Computed values

Crystal & Functional & Energy relative to the starting structure [eV] \\
\hline
GaN: GaN with 4 H added, structure 74d8e1 & DFT-r2SCAN & -4.52 \\
HfO2: monoclinic HfO2 with 2 C and 1 N added, and 1 O removed, in charge state +1, structure a697f7 & PBEsol & -2.03 \\
Si: silicon with 1 As added and 3 Si removed, in charge state −2, structure 36f8e9 & PBEsol & 0.00 \\
TiN: the TiN(001) surface with 3 O added, structure 68148b & DFT-r2SCAN & -0.61 \\